Computed values

According to DFT-r2SCAN, interstitial H near the interface of amorphous Al2O3 on amorphous SiO2 (3.5 Å into the amorphous SiO2 from interface 2, bonded to 1 O at charge +1, bonded to 2 Al at charge -1) (remark: one site in one model; a metastable level in HSE06; not converged with the cell's size; its depth differs with its charge; the same calculation in HSE06 missed its lab check) has a (+1/0) charge transition level above the VBM of amorphous Al2O3 of 4.25 eV.